First-principles data

| crystal | case | theory | q_B(reacting Ti, TS) from Bader charge analysis [e] | q_B(reacting N, TS) from Bader charge analysis [e] | q_B(reacting C, TS) from Bader charge analysis [e] | q_B(reacting H, TS) from Bader charge analysis [e] |
|---|---|---|---|---|---|---|
| pristine TiN(100) | reaction RuCp2 → C10H9Ru* + H* (by C-H scission, with the H going to the surface's N; RuCp2 = bis(cyclopentadienyl)ruthenium) at a full inhibitor layer of bis(dimethylamino)dimethylsilane (bound by SiMe2(NMe2)2 → SiC4H12N* + C2H6N*; 1.1 per nm²), slab cell with a surface area of 1.78 nm² | r2SCAN+rVV10 | 1.87 | -1.75 | -0.43 | 0.35 |